1. silver copper oxide (AgCu6O8) [Pmn2_1, orthorhombic]: r2SCAN shear modulus 23 GPa, Young's modulus E 66 GPa
2. Mg2Al2Te2SeS2 [P-3m1, trigonal]: r2SCAN+rVV10 shear modulus 21 GPa, Young's modulus E 54 GPa
3. zinc beryllium selenide (Zn4Be12Se15) [I-43m, cubic]: r2SCAN+rVV10 shear modulus 49 GPa, Young's modulus E 121 GPa
4. SiOS3 [P1, triclinic]: r2SCAN+rVV10 shear modulus 6 GPa, Young's modulus E 15 GPa
5. BaLa3GeN2 [Cmcm]: r2SCAN shear modulus 27 GPa, Young's modulus E 69 GPa
6. LaFe2P2 [I4/mmm]: PBEsol shear modulus 84 GPa, Young's modulus E 209 GPa
7. magnesium cadmium beryllium telluride (Mg2CdBe2Te5) [Cc, monoclinic]: r2SCAN+rVV10 shear modulus 20 GPa, Young's modulus E 53 GPa
8. Co6Pt18BP3 [Pmmm, orthorhombic]: r2SCAN shear modulus 77 GPa, Young's modulus E 207 GPa